crystal & symmetry & method & result \\
\hline
CaAg(SeO3)2 & C2/c & HSE06 & calculated smallest valence-to-conduction band separation at the same k-point 2.25 eV \\
SrCmIO$_{6}$ & No. 163 & r²SCAN & magnitude of the Cm spin magnetic moment with spin-orbit coupling 6.21 Bohr magnetons \\
KSnMoF6 & P3 & HSE06 & maximum absolute local magnetic moment on Mo (atomic-sphere integration) 1.68 Bohr magnetons \\
intermetallic HfPd$_{14}$Zn & No. 123 & r²SCAN & lightness (L*) 83; CIELAB red-green coordinate a* 2; b* value 4; metric chroma C*$_{ab}$ 5 \\
indium tantalum selenide (InTa$_{4}$Se$_{8}$) & No. 216 & r²SCAN & net magnetic moment μ 0.0 μB/atom \\
Ag$_{2}$SbTeSe$_{2}$ & No. 36 & r2SCAN+rVV10 & density ρ 5.79 g/cm^3 \\
rubidium silver niobium bromide (RbAg$_{2}$NbBr$_{8}$) & No. 2 & r2SCAN+rVV10 & centre of gravity of the occupied Br 4p states with respect to the top of the valence band -2.88 eV \\
Ni(IO$_{3}$)$_{2}$·2H$_{2}$O & No. 61 & r2SCAN+rVV10 & valence-band density-of-states effective mass 9.1 m0; valence band effective density of states N$_{v}$ at 300 K 6.8e+20 cm^-3; splitting between the top valence band and the next same-spin band 0.00 eV \\
strontium magnesium chromium nitride (SrMg$_{2}$CrN$_{4}$) & No. 31 & r²SCAN & electron effective mass m$_{n}$* (density of states) 7.0 m0; effective conduction band density of states (300 K) 4.7e+20 cm^-3; ΔE to next CB 0.00 eV; effective mass of a hole (m*$_{h}$) 2.1 m0; valence-band density-of-states effective mass 2.4 m0; valence band effective density of states N$_{v}$ at 300 K 9.2e+19 cm^-3 \\
HfTiInC & P-3m1 & r²SCAN & B$_{0}$ 137 GPa \\
gold scandium sulfide (AuScS$_{2}$) & No. 166 & r2SCAN + spin-orbit coupling & valence-band spin splitting 0.00 meV; valence-band spin-splitting constant 0.00 eV Å; conduction band spin-splitting energy 0.00 meV; linear spin-splitting coefficient of the conduction band 0.00 eV Å \\
Ba$_{2}$InTeSe$_{5}$ & No. 36 & r2SCAN+rVV10 & volume 30 Å³ per atom \\